Computed values

Formula & Case & Functional & Remark & Result \\
\hline
the reaction cyclo[CH(O)CHCHCHCHCH]* → C6H6* + O* on Mo(110) & - & RPBE//rev-vdW-DF2 & - & activation barrier from the adsorbed reactant 0.26 eV \\
Hf0.5Zr0.5O2/SiO2 on Si(001) & Hf atom (bonded to 5 O at 1.89 to 2.17 Å; 2.8 Å into the amorphous Hf0.5Zr0.5O2 from the SiO2/Hf0.5Zr0.5O2 interface nearest the channel's lower face) in a stack & r²SCAN ΔSCF on HSE06 geometries & atoms' shifts narrowly missed their lab check; one small model of the interface; a final state kept from drawing electrons into an empty level; the frozen core made Hf's shifts 21% too large in test molecules & core-level Hf 4f binding-energy shift (relative to the mean line inside the amorphous Hf0.5Zr0.5O2) 0.01 eV \\
amorphous 5:1:3 indium-gallium-zinc oxide & O atom (neighbours Zn at 1.84 Å (which has 3 O), Zn at 2.01 Å (5 O), In at 2.18 Å (6 O), In at 2.22 Å (6 O); 3.13 Å from the defect) at an O vacancy (charge +2; the missing O was bonded to 1 Ga and 2 Zn; nearest metals Zn at 2.4 Å, Zn at 2.5 Å, Ga at 2.7 Å, In at 2.9 Å and Ga at 3.4 Å) & LAK with a full core hole on r²SCAN geometries & such values missed their lab check; a learned potential made the glass & shift of the onset of the O K-edge absorption (relative to the same atom without the defect) -0.97 eV; shift of the centroid of the O K-edge absorption (relative to the same atom without the defect) 0.07 eV \\
gaseous TiCp(NMe2) & name: (cyclopentadienyl)(dimethylamido)titanium & B2GP-PLYP-D3(BJ)//ωB97X-D3(BJ) & the singlet is spin-contaminated, so the true gap is probably about twice this & electronic energy of the singlet relative to the triplet 0.32 eV \\
α-cristobalite SiO$_2$(101) with 4.9 Q³ silanols/nm² & C atom (in C2H7HfO3Zn; bonded to 3 H and C) of the adsorbed product of the step Hf-O-H* + ZnEt2 → Hf-O-ZnEt* + C2H6 (earlier: HfCl4 binds at O-H and loses Cl as HCl, then H2O replaces the grafted group's Cl with OH, releasing HCl (three times)), coverage 0.61 per nm² & HSE06 ΔSCF on r²SCAN+rVV10 geometries & not checked against measurements; the product may have lower forms & core-level C 1s binding-energy shift (relative to C bonded to 3 H and C in gaseous ZnEt2) -0.30 eV \\
interstitial N$_2$ in a-In$_2$O$_3$ & at a site beside a void where it rests at charge 0 as an N2 molecule, with N bonded to no metal, and N bonded to no metal, Fermi level at the conduction band minimum, against N2 gas & HISS & a learned potential made the glass; not checked against measurements; without dispersion; one site in one model & formation energy (charge 0) 0.96 eV \\
β-Si3N4(0001) with 6.0 NH2 and 6.0 NH per nm² & reaction N-H* + SiMe3(OMe) → N-SiMe3* + MeOH (first ligand exchange), 1.50 nm² cell & rev-vdW-DF2//r²SCAN+rVV10 & not checked against measurements & adsorption energy before reaction (negative if bound) -0.43 eV; reaction energy (from the separated reactants to the separated products) 0.20 eV; reaction energy (from the separated reactants to the adsorbed products, before desorption) 0.03 eV; desorption energy of the gaseous product 0.17 eV \\
intralayer interstitial Si in free-standing monolayer WS$_2$ (2H phase) & - & dielectric-dependent range-separated hybrid r²SCAN & the same atoms are lower as another defect; such values missed their lab check & transition level above valence band (+1/0) 0.74 eV; transition level below conduction band (+1/0) 2.19 eV; transition level relative to the vacuum level (+1/0) -5.69 eV; transition level above valence band (0/-1) 2.56 eV; transition level below conduction band (0/-1) 0.37 eV; transition level relative to the vacuum level (0/-1) -3.87 eV \\